First-principles data

crystal & symmetry & system & theory & remark & result \\
\hline
Sn2Sb2Se5 & P-3m1 & As substituting for Sb, 1 in 8 & r2SCAN+rVV10 & - & ΔE$_{sub}$ 0.52 eV \\
rutile tungsten(IV) oxide(1 0 1) surface & #136 & 7.1 Å thick film & PBEsol & doubtful: the cells may differ in a second way, such as a distortion that only some of them made, so their differences needn't come from the stated change & γ$_{surf}$ 1.73 J/m^2 \\